Computed values

| compound | case | functional | remark | result |
|---|---|---|---|---|
| (La, Li) co-doped rutile TiO2 (2 Ti-site La and 2 interstitial Li in 8 f.u.) | lowest in energy of the arrangements tried, cell shape and volume relaxed, space group P1 | r2SCAN+rVV10 | not checked against measurements; the rutile cell is partly reconstructed; another form of the cell is lower in this method | O-projected weight of the valence band edge 0.96; Ti contribution to the conduction band minimum 0.93; O contribution to the conduction band minimum 0.06 |
| rock-salt CaO supercell with 2 of its 16 Ca atoms replaced by Mg | one quasi-random cell, stress-free, space group Fmmm | r2SCAN+rVV10 | not checked against measurements | O-projected weight of the valence band edge 0.98; Ca contribution to the conduction band minimum 0.97 |